Calculated properties

We ran r²SCAN on Sr8Cu3In4N5 (Immm) and found that its formation enthalpy is -0.6 eV per atom.

We ran r²SCAN+rVV10 on tetragonal Cu$_2$AsS$_4$ (I$\bar{4}$2m, #121) and found that its formation enthalpy is -0.2 eV per atom.

When tetragonal Ba$_2$SnSi$_2$O$_8$ (P4bm, #100) is calculated with r²SCAN+U, the formation enthalpy is -3.0 eV per atom.

We ran r²SCAN on orthorhombic LaTi$_4$N$_6$ (Cmcm, #63) and found that its formation enthalpy is -1.7 eV per atom.